DFT results

Within HSE06 on r²SCAN geometries, an O atom (bonded to 2 Ga and 1 Zn; to 1 In, 2 Ga and 1 Zn without the defect; 2.79 Å from the defect) at interstitial H (charge -1; as a hydroxyl; nearest metals Zn at 2.4 Å, Ga at 2.4 Å, Ga at 2.8 Å, Ga at 3.4 Å and Ga at 3.6 Å) in InGaZnO₄ quenched into the amorphous state at 270 K ps⁻¹ (remark: such values missed their lab check; a learned potential made the glass; metals trap two of the electrons, and in HSE06 such forms are almost never as stable as charge +1; includes a lasting rearrangement of the glass) is found to have a quadrupole coupling C_Q of ¹⁷O of 5.57 MHz.
Within RPBE//rev-vdW-DF2, an adlayer of Cp on Sc/Si-terminated ScSi(010) (axes c < a < b) (1.6 nm² cell) (remark: not checked against measurements) is found to have a mean formation energy per adsorbate (0.6 per nm², against CH4(g) and H2(g)) of 5.33 eV, a mean formation energy per adsorbate (1.9 per nm², against CH4(g) and H2(g)) of 5.43 eV, a mean formation energy per adsorbate (2.5 per nm², against CH4(g) and H2(g)) of 5.52 eV, a mean formation energy per adsorbate (3.1 per nm², against CH4(g) and H2(g)) of 5.80 eV, a mean formation energy per adsorbate (3.8 per nm², against CH4(g) and H2(g)) of 6.09 eV and a mean formation energy per adsorbate (4.4 per nm², against CH4(g) and H2(g)) of 6.27 eV.
Mg incorporated on the In sublattice in ZB indium phosphide (charge state -1) was studied in PBEsol (partly with r²SCAN force constants) + T-matrix (remark: not checked against measurements; the defect's scattering is probably a little low; a weak resonance can come from the cell's size; the change in the bonds probably reaches beyond the atoms calculated), where its resonant phonon-scattering frequency equals 2.8 THz.
Within r²SCAN-D4//ωB97X-D3(BJ), the gas-phase dissociative ionization e⁻ + PhNMe2 → Ph⁺ + NMe2 + 2 e⁻ (parent molecule: N,N-dimethylaniline) is found to have a thermochemical threshold energy at 0 K of 11.89 eV.
TiI₂ on Si-terminated TiSi(210) (b < c < a setting) was studied in rev-vdW-DF2, where its shortest bond from adsorbate Ti to surface Si equals 2.44 Å, its shortest bond from adsorbate Ti to surface Ti equals 2.87 Å, its shortest bond from adsorbate I to surface Ti equals 2.90 Å and its longest Ti-I bond length within the adsorbate equals 2.68 Å.
Within RPBE//rev-vdW-DF2, Cl atom transfer from adsorbed Al(CH₃)ClI to the Al-terminated Al₃Ti(110) surface, leaving Al(CH₃)I* is found to have an activation barrier from the adsorbed reactant of 0.20 eV and an energy of the transition state relative to the gas-phase reactant of -0.80 eV.
The etch step (*N)2(*NH)SiF + HF(g) → (*N)2SiF2···*NH2 (HF adding across the Si-N back bond (to *NH), with a neighbouring group of the surface as the proton's relay) on β-Si₃N₄(0001) (OH: 6.0 nm⁻², NH: 6.0 nm⁻²) (1.50 nm² surface cell) was studied in rev-vdW-DF2//r²SCAN+rVV10 (remark: r2SCAN+rVV10 missed its lab check on barriers; the surface is metastable, as it has a lower form), where its activation barrier (from the adsorbed state) equals 1.18 eV, its transition-state energy (relative to the separated reactants) equals 0.66 eV and its reverse barrier equals 0.36 eV.
Within BEEF-vdW on rescaled rev-vdW-DF2 geometries, Mo substituting for one Al atom in the top layer of Al/Rh-terminated RhAl(110) (remark: the same calculation in rev-vdW-DF2 missed its lab check on pure metals) is found to have a substitution energy (Mo taken from solid Mo, Al returned to solid Al) of 2.94 eV and a segregation energy (from the like site 4.3 Å deep, negative if this site is favored) of -0.53 eV.
diamond(100) slab with H surface coverage of 15.8 atoms per square nanometre, built from the bare (2×1) surface with symmetric dimers (1.01 nm² surface cell) was studied in r²SCAN+rVV10 (remark: r2SCAN+rVV10's magnetism here may be an artefact), where its number of broken back bonds in the cell equals 0.0.
the gas-phase dissociative ionization e⁻ + ZnMe(vinyl) → ZnMe + C2H3⁺ + 2 e⁻ was studied in ωB97M-V//ωB97X-D3(BJ) (remark: not checked against measurements), where its thermochemical threshold energy at 0 K equals 11.95 eV.
SiCl₃I* → SiCl₃* + I* on C49 TiSi₂(021) (Si-terminated, a < c < b setting) was studied in optB88-vdW//rev-vdW-DF2 (remark: the same calculation in rev-vdW-DF2 missed its lab check), where its activation barrier from the adsorbed reactant equals 0.15 eV and its energy of the transition state relative to the gas-phase reactant equals -0.39 eV.
the elementary step CCC* + * → C2* + C* on Ru(0001) was studied in RPBE//rev-vdW-DF2 (remark: not checked against measurements), where its reaction energy (each species adsorbed separately) equals -0.23 eV.
The reaction GaCH3(g) + H* → GaH(CH3)* (insertion in a surface bond) at a surface N atom on H-terminated GaN(000-1) (0.75 ML H coverage, 1.05 nm² surface cell) was studied in transition-state theory on ωB97M-V//r²SCAN+rVV10 (remark: not checked against measurements), where its log10 of the rate of crossing the barrier in s⁻¹ (from the gas at 1 Torr, per free site, 700 °C) equals 1.5, its log10 of the rate of crossing the barrier in s⁻¹ (from the gas at 1 Torr, per free site, 900 °C) equals 1.7, its log10 of the rate of crossing the barrier in s⁻¹ (from the gas at 1 Torr, per free site, 1100 °C) equals 1.9, its log10 of the rate constant of crossing the barrier in s⁻¹ (from the adsorbed state, 700 °C) equals 6.4, its log10 of the rate constant of crossing the barrier in s⁻¹ (from the adsorbed state, 900 °C) equals 7.6 and its log10 of the rate constant of crossing the barrier in s⁻¹ (from the adsorbed state, 1100 °C) equals 8.4.
Within r2SCAN, a 180° domain wall on the (010) plane of Pca2_1 HfO₂ (with the tetragonal pattern reversed and the polar layers in register, which is locally Pbca, strained across the polar axis by +1.5% along a and 0% along b) (remark: not checked against measurements) is found to have a wall energy of -6.1 mJ/m², a barrier for the whole wall to move one step (with oxygen staying in its cation tetrahedron) of 655.4 mJ/m² and a change in polarization across the wall (with oxygen staying in its cation tetrahedron) of 97.2 μC/cm².
N on O's site in a stack of amorphous Al2O3 between TiN(001) electrodes (2.1 Å from the electrode's outer plane at interface 1, at a site bonded to 3 Al + 1 Ti, 8.6×10¹³ per cm²) was studied in LAK (remark: one site in one model), where its number of Bader electrons that the electrode gains from the defect equals -0.56 and its Bader charge of the N atom equals -2.29 e.
A surface Ti atom (bonded to 5 N, and to O of the adsorbate; 0.5 Å above the adsorbate-free surface's top heavy atom) beside adsorbed atomic O on clean (100)-oriented TiN surface (areal coverage of 0.86 per square nanometer) was studied in r²SCAN+rVV10 (remark: a bond of the surface opens), where its shortest bond length Ti-N equals 2.19 Å, its longest bond length Ti-N equals 2.64 Å and its bond length Ti-O (to the adsorbate) equals 1.64 Å.
scandium monogermanide (Cmcm) ((011) single crystal, transport along [100], fully diffuse surface scattering (p = 0)) was studied in r²SCAN + a Boltzmann size-effect model (remark: not checked against measurements; its bulk resistivity comes from a calculation that missed its lab check), where its square-wire resistivity at 295 K (5 nm wide) equals 202 μΩ cm, its square-wire resistivity at 295 K (10 nm wide) equals 131 μΩ cm and its square-wire resistivity at 295 K (20 nm wide) equals 95.0 μΩ cm.
A surface N atom (bonded to 2 H and Si, and to B of the adsorbate; donating an H bond to N; 0.1 Å above the adsorbate-free surface's top heavy atom) beside intact adsorbed BCl3 on (2×1)-reconstructed Si(100) surface with one Si–NH₂ and one Si–H per dimer, all Si–NH₂ on the same side of the row (areal coverage of 0.85 per square nanometer) was studied in HSE06 ΔSCF on r²SCAN+rVV10 geometries (remark: its lab check passed, but had no case like this), where its core-level N 1s binding energy (from the vacuum level of the adsorbate-free surface, calibrated to one measured line) equals 404.50 eV.
The reaction C2H4(g) → C2H4* (addition to dangling bonds; one C atom bonds to the bare site) at a bare C atom on otherwise H-terminated 4H-SiC(000-1) (adjacent C-H group, surface supercell of 0.98 nm²) was studied in rev-vdW-DF2//r²SCAN+rVV10 (remark: r2SCAN+rVV10 missed its lab check on barriers), where its activation barrier (from the adsorbed state) equals 0.10 eV, its transition-state energy (relative to the separated reactants) equals -0.10 eV, its reverse barrier equals 0.69 eV and its overall barrier (largest rise from any state to a later one) equals 0.10 eV.
the electron-attachment-induced cleavage of vapor-phase POF into neutral PO and the atomic fluorine anion was studied in B2GP-PLYP-D3(BJ)//ωB97X-D3(BJ) (remark: not checked against measurements), where its thermochemical threshold energy at 0 K equals 2.16 eV.
Within r²SCAN-D4//ωB97X-D3(BJ), the dissociation of SnHF₂ into SnHF and F in the gas phase (remark: not checked against measurements) is found to have a bond dissociation energy at 0 K of 3.70 eV.
the ion-pair process e⁻ + W(C₂H₄)(CO)₅ → [W(CO)₅]⁻ + [C₂H₄]⁺ + e⁻ (gas phase) was studied in r²SCAN-D4//ωB97X-D3(BJ) (remark: not checked against measurements), where its thermochemical threshold energy at 0 K equals 9.22 eV.
Nb₇B₆C₃ (Cmmm) (geometry optimized at the r²SCAN level, axis convention a < c < b) was studied in PBEsol + Boltzmann transport with a constant mean free path (remark: the same calculation in r2SCAN missed its lab check; so anisotropic that a polycrystal's value can lie far from the mean), where its apparent carrier density from the size of the mean Hall coefficient at 295 K equals 1.38 ×10²² cm⁻³ and its Hall mobility at 295 K per nm of mean free path equals 1.95 cm²/(V s).
Within r²SCAN+rVV10, a 4-atom Ta cluster on monolayer h-BN (unreacted with the surface) (remark: this method missed its lab check) is found to have an energy of the heaped or upright form less the flat-lying form of 0.05 eV.